Computed values

Formula, System, Theory, Remark, Result
decomposition step of surface-bound cyclic C(CH₃)CH₂CH₂CH₂CH₂CH to cyclic C(CH₃)CH₂CH₂CH₂CHCH plus adsorbed H on Mo(110), -, rev-vdW-DF2, not checked against measurements, Δ_rE for separately adsorbed species -0.56 eV
bare TiN(100), "reaction MoCl5 → MoCl5* (between the inhibitors) at a full inhibitor layer of methanethiol (bound by MeSH → CH3S* + ½ H2; 6.2 per nm²), less one molecule per cell,, 1.78 nm² cell", r2SCAN+rVV10, not checked against measurements, "reaction energy with the products still adsorbed, referenced to the separated reactants -2.56 eV"
reaction CN* → C* + N* on N-terminated ε-TaN(10-11), -, rev-vdW-DF2, not checked against measurements, Δ_rE for separately adsorbed species 0.22 eV
(2×1)-reconstructed Si₀.₅Ge₀.₅(100) with each dimer atom capped by one H, "reaction Ge-H* + SiH4 → Ge-SiH3* + H2, 1.22 nm² periodic slab model", r2SCAN+rVV10, not checked against measurements; one random arrangement of the alloy, "reaction energy with the products still adsorbed, referenced to the separated reactants -0.31 eV; ΔE_r for non-interacting reactants going to non-interacting products -0.29 eV; desorption energy E_des of the gas-phase product 0.02 eV"
reaction Ru(dmpd)* → Ru(CH3C(CH2)CHC(CH2)CH2)* + H* on Ru(10-15), "dmpd: 2,4-dimethylpentadienyl", rev-vdW-DF2, this method puts whole depositions too far uphill, Δ_rE for separately adsorbed species -0.19 eV
the reaction SiCl3N(CH3)2* → N(CH3)2* + SiCl3* on Si-terminated CoSi2(111), -, rev-vdW-DF2, not checked against measurements, Δ_rE for separately adsorbed species -0.81 eV
formation of TiBr* and HBr* from TiBr₂* and H* on Al-terminated γ-TiAl(110), -, r2SCAN+rVV10//rev-vdW-DF2, this method puts whole depositions too far uphill; the energy of spin polarization is rev-vdW-DF2's; the slab's lower magnetic state isn't used, Δ_rE for separately adsorbed species 2.68 eV
surface reaction CH₃CH(CH₂)OH_ads → CH₃C(CH₂)OH_ads + H_ads on single-crystal Rh(111), -, optB88-vdW//rev-vdW-DF2, not checked against measurements, Δ_rE for separately adsorbed species -0.26 eV
amorphous SiOCN containing 11 atomic percent hydrogen (modeled as Si₄₀O₄₀N₁₈C₁₀H₁₄), "reaction Si-C + NH3 → Si-NH2 + H-C of one molecule with one Si-C bond, at a typical Si–C linkage of 1.84 Å, target Si bonded to 1 O and 3 C, leaving C to 2 H and 2 Si, with Si–C–X angles of 105°, 109° and 114°", r2SCAN on r2SCAN+rVV10 geometries, the same calculation in r2SCAN+rVV10 missed its lab check on reaction energies; the glass is a bond-switching model, "net reaction energy E_rxn (reference: molecule in vacuum and empty glass matrix, negative values favorable) 0.74 eV"
surface dissociation step CH₃CHCHC* + * → CH₃CCHC* + H* on Al/Ir-terminated IrAl(110), -, rev-vdW-DF2, not checked against measurements, Δ_rE for separately adsorbed species 0.11 eV
clean (100) surface of copper, "reaction SiMe3(NMe2) → SiMe3* + NMe2* (SiMe3(NMe2) = (dimethylamino)trimethylsilane), 1.01 nm² periodic slab model", r2SCAN+rVV10, not checked against measurements, "reaction energy with the products still adsorbed, referenced to the separated reactants -0.81 eV"
amorphous SiO₂ film surface with an areal OH density of 4.1/nm², "reaction Ru(chd)(CO)3 → Ru(chd)(CO)2* + CO (Ru(chd)(CO)3 = tricarbonyl(1,3-cyclohexadiene)ruthenium) at a full inhibitor layer of trimethoxy(propyl)silane (bound by Si(nPr)(OMe)3 + H* → SiC5H13O2* + CH4O; 2.8 per nm²), less one molecule per cell,, 1.45 nm² periodic slab model", HSE06-D3(BJ)//r2SCAN+rVV10, not checked against measurements; one patch of a glass that a learned potential made; the separated products may be too high; the slab has a lower form, ΔE_r for non-interacting reactants going to non-interacting products 0.87 eV
reaction TiCpCl3* → TiCl3* + (Cp)* on Al-terminated Al3Ti(110), -, optB88-vdW//rev-vdW-DF2, this method puts whole depositions too far uphill, Δ_rE for separately adsorbed species -0.25 eV
reaction Ni(cyclo[C(CHCH3)CHCHCHCH])(EtCp)* → Ni(EtCp)* + cyclo[C(CHCH3)CHCHCHCH]* on Ni(111), -, r2SCAN+rVV10//rev-vdW-DF2, this method puts whole depositions too far uphill; its magnetic state may differ from rev-vdW-DF2's, Δ_rE for separately adsorbed species -0.16 eV
otherwise bare Ge(001)-(2×1) strained −3.0% in plane, "reaction SiH2* → SiH* + H* (decomposition of an adsorbed fragment; the group's H moves to a surface Ge atom that is two bonds from its site) bridging the two atoms of one dimer (Ge and Ge), 2.41 nm² simulation cell", r2SCAN+rVV10, not checked against measurements; the surface rearranged as it relaxed, reaction energy (negative = exothermic) 0.43 eV
the reaction CH3CCCCH3* → CH3CC* + CH3C* on Al/Ni-terminated NiAl(110), -, r2SCAN+rVV10//rev-vdW-DF2, not checked against measurements, Δ_rE for separately adsorbed species 0.24 eV
clean InN(10-10), "reaction Sc (adatom) + In (top layer) → Sc (top layer) + In (adatom) (an adatom's exchange into the top layer), 1.61 nm² cell", rev-vdW-DF2//r2SCAN+rVV10, not checked against measurements, reaction energy (negative = exothermic) -1.67 eV
otherwise clean GaAs(110), "reaction AsH2* → AsH* + H* (decomposition of an adsorbed fragment; the group's H moves to a surface As atom that is three or more bonds from its site, and its As atom bonds to a surface As atom that is three or more bonds from its site) at two bonded surface atoms (Ga-AsH2 and As-H), 1.35 nm² cell", HSE06-D3(BJ)//r2SCAN+rVV10, not checked against measurements, reaction energy (negative = exothermic) 1.64 eV; reaction energy into the product at the optimal site identified 0.91 eV
hydrogen loss from adsorbed CH₂OH (CH₂OH* → CHOH* + H*) on the Ni/Si-terminated NiSi(010) slab with bulk axes b < a < c, -, RPBE//rev-vdW-DF2, not checked against measurements, Δ_rE for separately adsorbed species 0.25 eV
Si(100) 2×1 with both atoms of every dimer bearing one F, "etch step (*Ge)2(*SiF)SiF + F2(g) → (*Ge)2SiF2 + *SiF2 (F2 breaking the Si-Si dimer bond; Ge in place of two of the site's Si neighbours), in-plane supercell area: 1.18 nm2", ωB97M-V//r2SCAN+rVV10, not checked against measurements, reaction energy from the separated reactants to the product -8.67 eV
reaction Al(C2H5)(Cp)* → Al(C2H5)* + (Cp)* on Al-terminated Al3Ta(110), -, r2SCAN+rVV10//rev-vdW-DF2, this method puts whole depositions too far uphill, Δ_rE for separately adsorbed species 0.17 eV
SiH₂CH₂CHCH₂(a) → SiHCH₂CHCH₂(a) + H(a) on the Si-terminated (111) face of NiSi₂, -, r2SCAN+rVV10//rev-vdW-DF2, not checked against measurements, Δ_rE for separately adsorbed species -0.31 eV
reaction Al(C2H5)(EtCp)* → Al(C2H5)* + (EtCp)* on Al/Co-terminated CoAl(110), -, r2SCAN+rVV10//rev-vdW-DF2, this method puts whole depositions too far uphill; the program warned about an electronic state; the slab's lower magnetic state isn't used, Δ_rE for separately adsorbed species 0.23 eV
reaction cyclo[CH(SiH2)CHCHCHCH]* → (Cp)* + SiH2* on Sc/Si-terminated ScSi(010) (axes c < a < b), -, r2SCAN+rVV10//rev-vdW-DF2, not checked against measurements; the program warned about an electronic state, Δ_rE for separately adsorbed species -0.90 eV